According to r2SCAN, trigonal SrMnZnAs2 in P3m1, trigonal has a magnetization M of 0.00 μ_B/atom.
At the r²SCAN+rVV10 level, orthorhombic Cs3NbSe2S2 in Fmm2, orthorhombic shows a density ρ of 3.90 g/cm³, an energy above the lowest-energy combination of other phases of 44 meV/atom and an E_coh of 4.00 eV per atom.